First-principles data

Crystal; Symmetry; Case; Functional; Remark; Result
anatase TiO₂; -; cobalt substitutional on titanium, charge -1, spin 2, about Cs symmetry, nucleus: O with 2 Ti at 1.87 to 1.88 Å and 1 Co at 2.09 Å, 2.09 Å from the atom with the most spin; DD-PBE0 on HSE06 geometries; -; "¹⁷O isotropic hyperfine coupling constant -11.4 MHz; axial component of the ¹⁷O hyperfine tensor, (A∥ − A_iso)/2 -4.03 MHz; nuclear quadrupole coupling constant of ¹⁷O 1.77 MHz; net unpaired spin inside the atomic Voronoi polyhedron 0.095 electrons"
ZrSiO₄; I4₁/amd; interstitial hydrogen, charge 0, spin 1/2, about C1 symmetry, nucleus: O with 1 H at 0.99 Å, 1 Si at 1.69 Å and 2 Zr at 2.32 to 2.46 Å, 2.32 Å from the atom with the most spin; HSE06; this charge is never the stable one; "¹⁷O isotropic hyperfine coupling constant 5.40 MHz; axial component of the ¹⁷O hyperfine tensor, (A∥ − A_iso)/2 -0.96 MHz; nuclear quadrupole coupling constant of ¹⁷O -5.85 MHz; asymmetry parameter η 0.79; net unpaired spin inside the atomic Voronoi polyhedron 0.026 electrons; PAW-sphere s spin population of the atom -0.001 electrons"
rock-salt MgO; -; boron-vacancy pair (B_Mg–V_O), charge +2, spin 1/2, about Cs symmetry, nucleus: O with 6 Mg at 2.07 to 2.15 Å, 3.69 Å from the atom with the most spin; PBEsol on HSE06 geometries; -; "¹⁷O isotropic hyperfine coupling constant -19.7 MHz; axial component of the ¹⁷O hyperfine tensor, (A∥ − A_iso)/2 -2.70 MHz; nuclear quadrupole coupling constant of ¹⁷O -0.56 MHz; net unpaired spin inside the atomic Voronoi polyhedron 0.020 electrons"
baddeleyite-type HfO₂; -; niobium-vacancy pair (Nb_Hf–V_O), charge +2, spin 1/2, on the O site with 3 Hf at a mean 2.08 Å, about C1 symmetry, nucleus: O with 1 Nb at 2.02 Å and 3 Hf at 2.17 to 2.30 Å, 2.02 Å from the atom with the most spin; PBEsol on HSE06 geometries; -; "¹⁷O isotropic hyperfine coupling constant -7.76 MHz; axial component of the ¹⁷O hyperfine tensor, (A∥ − A_iso)/2 -3.22 MHz; nuclear quadrupole coupling constant of ¹⁷O 1.42 MHz; net unpaired spin inside the atomic Voronoi polyhedron 0.023 electrons"
monoclinic ZrO2; P21/c; Pb on Zr's site, charge -1, spin 1/2, about C1 symmetry, nucleus: O with 2 Zr at 2.03 to 2.06 Å and 1 Pb at 2.30 Å, 2.3 Å from the atom with the most spin; HSE06; this charge is never the stable one; "¹⁷O isotropic hyperfine coupling constant -21.6 MHz; axial component of the ¹⁷O hyperfine tensor, (A∥ − A_iso)/2 -9.90 MHz; net unpaired spin inside the atomic Voronoi polyhedron 0.061 electrons; PAW-sphere s spin population of the atom 0.003 electrons; net p-electron spin within the atom's projector augmented-wave sphere 0.049 electrons"
ordered Hf₀.₅Zr₀.₅O₂; Pc; strontium-yttrium pair (Sr_Hf–Y_Hf), polar orthorhombic phase, Hf and Zr in alternate (001) planes, charge 0, spin 1/2, about C1 symmetry, nucleus: O with 2 Zr at 2.07 to 2.08 Å, 1 Y at 2.25 Å and 1 Sr at 2.86 Å, 2.63 Å from the atom with the most spin; DD-PBE0 on HSE06 geometries; a lower, rearranged state exists; "¹⁷O isotropic hyperfine coupling constant -10.6 MHz; axial component of the ¹⁷O hyperfine tensor, (A∥ − A_iso)/2 -9.29 MHz; nuclear quadrupole coupling constant of ¹⁷O 1.01 MHz; net unpaired spin inside the atomic Voronoi polyhedron 0.054 electrons"
monoclinic Ga₂O₃; -; iron-magnesium pair (Fe_Ga–Mg_Ga), charge 0, spin 2, on the Ga site with 6 O at a mean 2.00 Å and the Ga site with 6 O at a mean 2.00 Å, about C1 symmetry, nucleus: O with 3 Ga at 1.86 to 2.07 Å and 1 Fe at 2.10 Å, 2.1 Å from the atom with the most spin; PBEsol on HSE06 geometries; -; "¹⁷O isotropic hyperfine coupling constant -13.0 MHz; axial component of the ¹⁷O hyperfine tensor, (A∥ − A_iso)/2 -4.43 MHz; nuclear quadrupole coupling constant of ¹⁷O -2.52 MHz; net unpaired spin inside the atomic Voronoi polyhedron 0.108 electrons"
cubic Y₂O₃; -; calcium-zirconium pair (Ca_Y–Zr_Y), charge +1, spin 1/2, on the Y site with 6 O at a mean 2.28 Å and the Y site with 6 O at a mean 2.28 Å, about C1 symmetry, nucleus: O with 3 Y at 2.30 to 2.54 Å and 1 Ca at 2.50 Å, with the most spin; HSE06; -; "¹⁷O isotropic hyperfine coupling constant -36.1 MHz; axial component of the ¹⁷O hyperfine tensor, (A∥ − A_iso)/2 -116 MHz; nuclear quadrupole coupling constant of ¹⁷O -15.0 MHz; asymmetry parameter η 0.06; net unpaired spin inside the atomic Voronoi polyhedron 0.798 electrons; PAW-sphere s spin population of the atom 0.010 electrons"
alpha-Al2O3; R-3c; C on O's site next to Ga on Al's site, charge +3, spin 1/2, about C1 symmetry, nucleus: O with 1 C at 1.40 Å and 3 Al at 1.90 to 2.21 Å, 1.4 Å from the atom with the most spin; DD-PBE0 on HSE06 geometries; -; "¹⁷O isotropic hyperfine coupling constant -10.7 MHz; axial component of the ¹⁷O hyperfine tensor, (A∥ − A_iso)/2 -15.5 MHz; nuclear quadrupole coupling constant of ¹⁷O -7.99 MHz; net unpaired spin inside the atomic Voronoi polyhedron 0.080 electrons"
C; Fd-3m; O on C's site next to O on C's site, charge +1, spin 1/2, about Cs symmetry, nucleus: O with 2 C at 1.40 Å, part of the defect, 2.03 Å from the atom with the most spin; HSE06; -; "¹⁷O isotropic hyperfine coupling constant -214 MHz; axial component of the ¹⁷O hyperfine tensor, (A∥ − A_iso)/2 -15.1 MHz; nuclear quadrupole coupling constant of ¹⁷O -12.6 MHz; asymmetry parameter η 0.73; net unpaired spin inside the atomic Voronoi polyhedron 0.103 electrons; PAW-sphere s spin population of the atom 0.022 electrons"
rutile GeO₂; P4₂/mnm; arsenic substitutional on germanium, charge 0, spin 1/2, about D2h symmetry, nucleus: O with 2 Ge at 1.87 Å and 1 As at 1.95 Å, 1.95 Å from the atom with the most spin, mean of 2 alike; DD-PBE0 on HSE06 geometries; this charge is never the stable one; "¹⁷O isotropic hyperfine coupling constant -116 MHz; axial component of the ¹⁷O hyperfine tensor, (A∥ − A_iso)/2 -11.1 MHz; nuclear quadrupole coupling constant of ¹⁷O 8.17 MHz; net unpaired spin inside the atomic Voronoi polyhedron 0.072 electrons"
tetragonal SrTiO3; I4/mcm; Os on Ti's site, charge 0, spin 1, about C1 symmetry, nucleus: O with 1 Os at 1.94 Å, 1 Ti at 2.00 Å and 3 Sr at 2.68 to 2.78 Å, 1.94 Å from the atom with the most spin; PBEsol on HSE06 geometries; some of the distortion may be the host's own; "¹⁷O isotropic hyperfine coupling constant -0.61 MHz; axial component of the ¹⁷O hyperfine tensor, (A∥ − A_iso)/2 6.07 MHz; nuclear quadrupole coupling constant of ¹⁷O -2.77 MHz; net unpaired spin inside the atomic Voronoi polyhedron 0.172 electrons"
HfSiO₄; I4₁/amd; cobalt substitutional on hafnium, charge -1, spin 2, about C2v symmetry, nucleus: O with 1 Si at 1.63 Å, 1 Co at 2.07 Å and 1 Hf at 2.23 Å, 2.07 Å from the atom with the most spin, mean of 2 alike; r2SCAN on HSE06 geometries; in a test radical the isotropic part was over 25% off the all-electron value; "¹⁷O isotropic hyperfine coupling constant -23.5 MHz; axial component of the ¹⁷O hyperfine tensor, (A∥ − A_iso)/2 -3.49 MHz"
hexagonal La₂O₃; -; zinc substitutional on lanthanum, charge 0, spin 1/2, about Cs symmetry, nucleus: O with 4 La at 2.38 to 2.46 Å, 2.97 Å from the atom with the most spin, mean of 2 alike; r2SCAN on HSE06 geometries; "a lower, rearranged state exists; in a test radical the isotropic part was over 25% off the all-electron value"; "¹⁷O isotropic hyperfine coupling constant -4.01 MHz; axial component of the ¹⁷O hyperfine tensor, (A∥ − A_iso)/2 -5.23 MHz"
alpha-quartz SiO2; P3221; C on Si's site next to S on O's site, charge +1, spin 1/2, about C1 symmetry, nucleus: O with 2 Si at 1.61 Å, 3.29 Å from the atom with the most spin; r2SCAN on HSE06 geometries; in a test radical the isotropic part was over 25% off the all-electron value; "¹⁷O isotropic hyperfine coupling constant -8.57 MHz; axial component of the ¹⁷O hyperfine tensor, (A∥ − A_iso)/2 -2.23 MHz"
bixbyite In₂O₃; Ia3̄; aluminum-molybdenum pair (Al_In–Mo_In), charge +1, spin 1, on the In site with 6 O at a mean 2.18 Å and the In site with 6 O at a mean 2.19 Å, about C1 symmetry, nucleus: O with 1 Mo at 2.01 Å, 1 Al at 2.15 Å and 2 In at 2.25 to 2.28 Å, 2.01 Å from the atom with the most spin; r2SCAN on HSE06 geometries; in a test radical the isotropic part was over 25% off the all-electron value; "¹⁷O isotropic hyperfine coupling constant -1.41 MHz; axial component of the ¹⁷O hyperfine tensor, (A∥ − A_iso)/2 -3.20 MHz"